titanium at the Σ19 (331)[11̄0] symmetric tilt grain boundary in fcc aluminum (substituting for Al, 5.75 solute atoms per nm²) was studied in DFT (r2SCAN), where its nearest-neighbor Ti-Al distance (shortest) equals 2.77 Å, its nearest-neighbor Ti-Ti distance (shortest) equals 2.82 Å and its expansion normal to the boundary relative to the clean boundary equals 0.10 Å.